Computed values

crystal, system, method, remark, result
hydrogen-covered silicon (001)-2×1 surface with its in-plane lattice parameter changed by +1.5%, "reaction SiCl2(g) + H* → SiHCl2* (insertion in a surface bond) at a surface Si atom, 2.44 nm² simulation cell", transition-state theory on r²SCAN+rVV10, not checked against measurements, "log10 of the rate constant of crossing the barrier in s⁻¹ (from the adsorbed state, 800 °C) 9.7; log10 of the rate constant of crossing the barrier in s⁻¹ (from the adsorbed state, 1000 °C) 10.1"
α-cristobalite SiO2(101) with 4.9 single silanols per nm², "reaction Ta-O-H* + HfCl4 → Ta-O-HfCl3* + HCl (next cycle's ligand exchange; following O-H* + TaCl5 → O-TaCl4* + HCl and then O-TaCl4* + H2O → O-TaCl3(OH)* + HCl and then O-TaCl3(OH)* + H2O → O-TaCl2(OH)2* + HCl and then O-TaCl2(OH)2* + H2O → O-TaCl(OH)3* + HCl and then O-TaCl(OH)3* + H2O → O-Ta(OH)4* + HCl; the grafted Ta is bonded to one O and one OH of the surface), 1.63 nm² cell", transition-state theory on HSE06-D3(BJ)//r²SCAN+rVV10, r2SCAN+rVV10 missed its lab check on barriers; a higher saddle may lie on the way; the products lie above the transition state, "log10 of the rate constant of crossing the barrier in s⁻¹ (from the adsorbed state, 100 °C) -1.0; log10 of the rate constant of crossing the barrier in s⁻¹ (from the adsorbed state, 200 °C) 1.9; log10 of the rate constant of crossing the barrier in s⁻¹ (from the adsorbed state, 300 °C) 3.8; log10 of the rate constant of crossing the barrier in s⁻¹ (from the adsorbed state, 400 °C) 5.1"